Simulation summary

CuAlSn2O6 (space group #1) by r2SCAN+rVV10 => net magnetic moment μ 0.00 μB per atom
chalcopyrite BeSiP2 by LAK => net magnetic moment μ 0.00 μB per atom
MnFe8 (space group #139) by r2SCAN => net magnetic moment μ 1.88 μB per atom
RuRhInSb4 (space group #99) by r2SCAN+rVV10 => net magnetic moment μ 0.00 μB per atom
MnFe2Pd (space group #51) by r2SCAN => net magnetic moment μ 2.52 μB per atom
Zn3Sc2N4 (space group #123) by r2SCAN => net magnetic moment μ 0.00 μB per atom
SnMo3SiN5 (space group #10) by r2SCAN+rVV10 => net magnetic moment μ 0.00 μB per atom
copper antimony diselenide (CuSbSe2) (space group #156) by r2SCAN+rVV10 => net magnetic moment μ 0.00 μB per atom
FeSnN2 (space group Pna21) by r2SCAN => net magnetic moment μ 0.00 μB per atom
La3NbS5 (space group #176) by r2SCAN+rVV10 => net magnetic moment μ 0.00 μB per atom
Au6AlSi (space group #5) by r2SCAN => net magnetic moment μ 0.00 μB per atom
Sr2RuNbO6 (space group I4122) by r2SCAN (remark: the magnetic order is undecided) => net magnetic moment μ 0.10 μB per atom